the reaction SiH3SiH2* → SiH3* + SiH2* on Ru/Si-terminated CsCl-type RuSi(110) by harmonic transition-state theory on RPBE//rev-vdW-DF2 (remark: a bond is so stretched that an adsorbate may be little more than its pieces) → 200 °C forward rate constant, log10(k/s⁻¹) 4.2, 300 °C forward rate constant, log10(k/s⁻¹) 5.9, 400 °C forward rate constant, log10(k/s⁻¹) 7.0
AlH2(N(CH3)3) adsorbed on Al-terminated Al3Ta(110) by rev-vdW-DF2 → shortest interfacial Al–Ta bond, adsorbate Al to surface Ta 2.66 Å, minimum Al-Al bond length between adsorbate and surface 2.66 Å, shortest interfacial H–Al bond, adsorbate H to surface Al 1.86 Å, d(Al–N) in the adsorbate 2.08 Å, d(C–N) in the adsorbate 1.49 Å, maximum Al-H bond length within the adsorbate 1.76 Å
reaction MoO2Cl2(g) + 3/2 Si2H6(g) → Mo(s) + SiCl2(g) + 2 SiO(g) + 9/2 H2(g) by optB88-vdW//rev-vdW-DF2 (remark: this method missed its lab check, putting depositions too far uphill) → ΔE_rxn (electronic) 2.85 eV, reaction Gibbs energy at 200 °C with all gaseous species at partial pressures of 1 bar -0.36 eV, reaction Gibbs energy at 300 °C with all gaseous species at partial pressures of 1 bar -0.96 eV, reaction Gibbs energy at 400 °C with all gaseous species at partial pressures of 1 bar -1.57 eV
aqueous oxidation of the Si-Si bond of Si(OH)-Si under the dimer of a nine-atom cage cut from Si(100) and capped with H (a cluster model of silicon) by peracetic acid, stepwise oxidation mechanism, 3 additional explicit waters, etchant concentration 1 mol/L by ωB97M-V/SMD//B3LYP-D4 (remark: this method missed its lab check; the change with temperature is unreliable) → Gibbs energy of activation at 80 °C taken as the largest increase from the reactants or any preceding minimum 90.4 kJ/mol, decadic logarithm of the Eyring–Polanyi rate per bond in s⁻¹ at 80 °C with etchant at 1 mol dm⁻³ -0.5
β-Si3N4(0001) with surface densities of 6.0 nm⁻² for NH2 and 6.0 nm⁻² for NH, band of the scissor of NH2 bonded to Si (one mode per cell) at the reacting site after the step N-HfCl3* + NH3 → N-HfCl2(NH2)* + HCl (earlier: HfCl4 binds at N-H and loses Cl as HCl), slab model with a cell area of 1.5 nm² by rev-vdW-DF2 (remark: such values missed their lab check in r2SCAN+rVV10; the product may have lower forms) → ω_harm 1553 cm-1
the reaction SiH3SiH2SiH2* → SiH2SiH2* + SiH3* on Si-terminated Mo3Si(110) by harmonic transition-state theory on RPBE//rev-vdW-DF2 → log10 of the backward rate constant in site⁻¹ s⁻¹ at 300 °C and unit coverages 2.6
c-indium oxide, Al_In, In position of site symmetry S6, defect charge +2 by DFT-r2SCAN → minimum aluminum–oxygen separation r_min 1.84 Å, Al–O stretching force constant for the nearest O atom 8.1 eV/Å², Al–O distance to the 2nd nearest O atom 1.85 Å, Al–O stretching force constant for the 2nd nearest O atom 7.3 eV/Å², d(Al–O) for the 3rd nearest O atom 1.87 Å, spring constant for stretching between aluminum and the 3rd closest oxygen atom 8.7 eV/Å²
bare W(110), bis(tert-butylimido)bis(dimethylamido)molybdenum adsorbed on a full inhibitor layer of bis(dimethylamino)dimethylsilane (bound by SiMe2(NMe2)2 → SiC4H12N* + C2H6N*; 1.3 per nm²), 1.48 nm² cell by transition-state theory on optB88-vdW//r²SCAN+rVV10 (remark: not checked against measurements; with estimated vibrations) → log10 of the first-order rate constant for molecular desorption in s⁻¹ at 150 °C 9.3, log10 of the first-order rate constant for molecular desorption in s⁻¹ at 250 °C 11.3, log10 of the first-order rate constant for molecular desorption in s⁻¹ at 350 °C 12.7
gas-phase reaction Rh(EtCp)(cod) → RhH(cod) + cyclo[C(CHCH3)CHCHCHCH], cod: 1,5-cyclooctadiene by PBE0-D3(BJ) (remark: the same calculation in ωB97M-V missed its lab check on main-group barriers) → activation enthalpy at 298 K (one step) 322.6 kJ/mol, transition-state entropy relative to reactants at 298 K and 1 bar, one step 5 J/(mol K)
dissociation of Al(Me-amd)(CH3)* into Al(Me-amd)* and CH3* on Al/Sc-terminated Al3Sc(111), Me-amd: N,N'-dimethylacetamidinate by rev-vdW-DF2 (remark: this method missed its lab check) → reaction barrier measured from the adsorbed reactant 1.07 eV
amorphous Ga-Zn-O with Ga:Zn = 5:1, Ga atom (bonded to 4 O; 2.31 Å from the defect) at an O vacancy (charge +2; the missing O was bonded to 3 Ga; nearest metals Ga at 2.3 Å, Ga at 2.3 Å, Ga at 2.6 Å, Ga at 2.8 Å and Ga at 3.5 Å) by DFT-r2SCAN (remark: not checked against measurements; a learned potential made the glass; without the cell's charged background, about 0.2 eV higher per unit of positive charge; with the core hole its sign may differ) → initial-state Ga 1s core-level shift (CLS) from the mean Ga binding energy in the defect-free film 0.18 eV, defect-induced initial-state shift in the Ga 1s binding energy of the same atom 0.20 eV
adsorbate-free Si-terminated Ge(001) surface with 2×1 periodicity, reaction Ge2H6(g) → GeH3* + GeH3* (dissociative adsorption; the two halves go to facing atoms of two dimer rows) at whichever two nearby dimer atoms give the lowest path (bare Si and bare Si), 2.56 nm² simulation cell by RPBE//r²SCAN+rVV10 (remark: not checked against measurements; a state with two lone dangling bonds may have a lower, spin-polarized form) → overall reaction energy, from the separated reactants to the product -1.26 eV
amorphous indium gallium zinc oxide with an atomic ratio of In:Ga:Zn = 1:3:6, Zn atom (bonded to 4 O; 3.99 Å from the defect) at an O vacancy holding one H (charge -1; as H on metal; the missing O was bonded to 1 In, 2 Ga and 1 Zn; nearest metals Ga at 1.7 Å, Ga at 1.7 Å, Zn at 1.9 Å, In at 2.6 Å and Ga at 3.2 Å) by HSE06 on r²SCAN geometries (remark: such values missed their lab check; a learned potential made the glass; metals trap two of the electrons, and in HSE06 such forms are almost never as stable as charge +1) → ⁶⁷Zn quadrupole coupling C_Q (eQV_zz/h) -21.7 MHz
V_O in a-In-Ga-Zn-O (In:Ga:Zn = 3:1:1), independent structural model 2 with 168 atoms by r²SCAN + transition-state theory (remark: a learned potential made the glass; not checked against measurements) → log10(D [cm²/s]) (q = +2, T = 100 °C) -23.4, log10(D [cm²/s]) (q = +2, T = 200 °C) -18.8, log10(D [cm²/s]) (q = +2, T = 300 °C) -15.8, log10(D [cm²/s]) (q = +2, T = 400 °C) -13.7
polar orthorhombic (Pca21) Hf0.5Zr0.5O2 with Mg on 6.25% of the cation sites and compensating vacancies on 3.12% of the O sites, stress-free, one quasi-random Hf15Zr15Mg2O62 cell, uniform polarization reversal with the polar and spacer layers swapping roles by DFT-PBEsol (remark: not checked against measurements) → ferroelectric switching barrier 49.8 meV per formula unit, ΔE between final and initial polarization states, E_final − E_initial, with dopants kept on their original sites 37.7 meV per formula unit, half of the polarisation reversal 2P_s along the c-axis 45.7 μC cm⁻²
clean AlN(10-10) surface, etch step SF4(g) → 2 F (each on 1 Al) + SF2 (on 1 N) (SF4 breaking its S-F bond), lateral cell size: 0.93 nm² by rev-vdW-DF2//r²SCAN+rVV10 (remark: not checked against measurements) → energy of the product state with respect to the non-interacting reactants -5.58 eV
dissociation of adsorbed SiFI3 into SiI3* and F* on Si-terminated t-MoSi2(112) (tetragonal) by RPBE//rev-vdW-DF2 (remark: an adsorbate has partly split; the path may rise further; a lower path, on which other bonds change too, may exist; the barrier may be far too high, as the path may not begin at the reactant's lowest pose; only an estimate, as no saddle converged) → reaction barrier measured from the adsorbed reactant 1.79 eV
copper (Cu) (Fm-3m, No. 225), (3 -1 1)-oriented surface, unreconstructed (100) vicinal by r²SCAN+rVV10 on rescaled PBEsol geometries (remark: not checked against measurements) → E_vac − EF 4.5 eV
4H-SiC:B (P63mc, 1.56% of C sites, [B] = 7.6×10²⁰ cm⁻³), neutral dopant in a periodic supercell, quasi-cubic site with 4 Si neighbors, undoped r2SCAN lattice parameters, 3m site symmetry, without SOC by HSE06 on r²SCAN geometries (remark: not checked against measurements; another form is close in energy, and other methods may prefer it; its carriers are neither clearly free nor bound) → change in CBM energy due to doping, with the host atom cores as reference 0.045 eV, CBM spectral weight 99 %, proportion of the CBM wavefunction residing on B 0.5 %, CBM exchange splitting ΔEex (minority − majority) 0.006 eV
[MoO3(C2H3O2)(C2H4O2)]- in aqueous media, distorted octahedral, singlet, ligand bound by 3 carboxyl O, protonated at carboxyl O; ligand, in any protonation state: acetate by B3LYP-D4/C-PCM with no outer waters → shortest distance from Mo to a coordinated carboxyl O atom 2.213 Å, length of the longest molybdenum–carboxyl oxygen bond 2.441 Å, shortest bond length from Mo to oxo 1.723 Å, longest bond length from Mo to oxo 1.764 Å
reaction Ti(N(CH3)2)3Cp(g) + 2 SiH2I2(g) → TiSi2(s) + CpH(g) + 3 CH3NCH2(g) + H2(g) + 4 HI(g) by r²SCAN+rVV10//rev-vdW-DF2 (remark: this method missed its lab check, putting depositions too far uphill) → ΔE_rxn (electronic) 7.34 eV, reaction Gibbs energy at 200 °C with all gaseous species at partial pressures of 1 bar 2.70 eV, reaction Gibbs energy at 300 °C with all gaseous species at partial pressures of 1 bar 1.87 eV, reaction Gibbs energy at 400 °C with all gaseous species at partial pressures of 1 bar 1.04 eV
amorphous InGaZnO4 cooled from the melt at 3 K/ps, Ga atom (bonded to 4 O; 3.81 Å from the defect) at an O vacancy (charge 0; the missing O was bonded to 1 In and 2 Ga; nearest metals Ga at 1.5 Å, Ga at 1.7 Å, In at 2.4 Å, In at 3.2 Å and Ga at 3.6 Å) by HSE06 on r²SCAN geometries (remark: such values missed their lab check; a learned potential made the glass) → gallium-71 quadrupolar coupling C_Q 27.8 MHz
Rh2 Si1 (Pnma, No. 62), Rh_Si–V_Si defect complex by RPBE + transition-state theory with r²SCAN vibrations (remark: the same calculation in r2SCAN missed its lab check on diffusion in compounds; a lower path may exist) → log10(D_defect,c / cm² s⁻¹) at 300 °C -23.9
Al7 In1 N8 (Cm, No. 8), Ar_i, atomically ordered alloy by DFT-HSE06 (remark: the carriers may be the host's own; a lower state may be missing; the host's gap may be too narrow; this method missed its lab check) → (1+/2+) charge transition level above the VBM 0.59 eV, (1+/2+) charge transition level below the CBM 3.96 eV, (0/1+) charge transition level above the VBM 2.03 eV, (0/1+) charge transition level below the CBM 2.52 eV
gaseous AlF3, 10 Pa in 100 Pa of N2 by unimolecular rate theory on PBE0-D3(BJ) (remark: the same calculation in ωB97M-V missed its lab check on main-group rates) → log k upper limit (base 10, k in s⁻¹) for total one-step unimolecular decomposition at 100 °C -71.5, log k upper limit (base 10, k in s⁻¹) for total one-step unimolecular decomposition at 200 °C -53.6, log k upper limit (base 10, k in s⁻¹) for total one-step unimolecular decomposition at 300 °C -42.0, log k upper limit (base 10, k in s⁻¹) for total one-step unimolecular decomposition at 400 °C -33.9
Si-N bond breaking by acid hydrolysis (H3O⁺ in water, Si3N4 cluster model Si(NHSiH3)(OH)2-NHSiH3), plus 3 explicit H2O, etchant conc. 1 M, proceeding associatively by r²SCAN-D4/SMD//B3LYP-D4 (remark: this method missed its lab check; the change with temperature is unreliable; ωB97M-V's Si-N barriers are far below those from measured etch rates) → decadic logarithm of the Eyring–Polanyi rate per bond in s⁻¹ at 80 °C with etchant at 1 mol dm⁻³ 4.9, decadic logarithm of the Eyring–Polanyi rate per bond in s⁻¹ at 160 °C with etchant at 1 mol dm⁻³ 4.5
fluorine substituting for oxygen in amorphous indium gallium oxide with In:Ga = 1:1, O site, original bond lengths 1.83 Å (Ga), 2.09 Å (In), 2.10 Å (In) by DFT-r2SCAN (remark: a learned potential made the glass; not checked against measurements; one site in one model; in a larger cell the conduction band may take its electrons; the ion has left its site, so it's more like an interstitial near a neutral vacancy) → (1−/1+) charge transition level below the CBM -0.82 eV
zinc-blende GaAs (F-43m), As on Ga's site, charge +1, spin 1/2, about Td symmetry, nucleus: As with 3 Ga at 2.47 to 2.48 Å and 1 As at 2.54 Å, with the most spin, mean of 4 alike by DD-PBE0 on HSE06 geometries (remark: the isotropic part lacks core polarization) → isotropic hyperfine coupling to arsenic-75 129 MHz, b(⁷⁵As) (anisotropic hf term, A∥ = a + 2b) 51.1 MHz
zinc oxide (ZnO) (P63mc, No. 186), hexagonal wurtzite, shear plane (11-20), shear direction [0001], cell otherwise free to deform by DFT-r2SCAN (remark: past the first instability in r2SCAN) → relative volume change at 28% shear strain -3.8 %, relative volume change at 29.4% shear strain -4.3 %, relative volume change at 31.5% shear strain -5.2 %, relative volume change at 35% shear strain -9.9 %
reaction N2H4* → 2 NH2* on Ru(0001) precovered with 1.9 (EtCp) per nm², periodic surface cell of 1.59 square nanometres by harmonic transition-state theory on optB88-vdW//rev-vdW-DF2 (remark: the same calculation in rev-vdW-DF2 missed its lab check on clean surfaces' barriers) → 200 °C forward rate constant, log10(k/s⁻¹) 11.3, 300 °C forward rate constant, log10(k/s⁻¹) 11.6, 400 °C forward rate constant, log10(k/s⁻¹) 11.9, log10 of the backward rate constant in site⁻¹ s⁻¹ at 300 °C and unit coverages -5.5
Sr-for-Hf substitution at the (010)-plane 180° ferroelectric domain wall in o-phase (Pca2_1) HfO2, no sign change of the tetragonal X2⁻ mode, polar layers in register, net charge -2, defect at fractional position (0, 0, 0) of the nonpolar parent, wall area 53 Å² per defect, wall migration by the shift-inside path (O stays in its cation tetrahedron) by r²SCAN+rVV10 (remark: not checked against measurements; the wall slides freely from some places; uncorrected for its images' field, which can attract the wall) → overall migration barrier of the domain wall past the defect in the easier direction 0.465 eV, overall energy barrier for the domain wall to pass the defect, harder direction 0.483 eV
amorphous SiO2 film surface with an areal OH density of 4.1/nm², reaction O-H* + Ru(EtCp)2 → O-Ru(EtCp)* + EtCpH (Ru(EtCp)2 = bis(ethylcyclopentadienyl)ruthenium) at a full inhibitor layer of (dimethylamino)trimethylsilane (bound by SiMe3(NMe2) + H* → SiC3H9* + C2H7N; 2.8 per nm²), less one molecule per cell,, 1.45 nm² periodic slab model by r²SCAN+rVV10 (remark: one patch of a glass that a learned potential made; the slab has a lower form) → reacting H–C bond distance at the saddle point 1.36 Å, reacting Ru–O bond distance at the saddle point 2.21 Å, reacting O–H bond distance at the saddle point 1.28 Å, transition-state Ru···C separation, minimum of 5 reacting pairs 2.21 Å, reacting Ru-C distance at the transition state, longest of 5 3.02 Å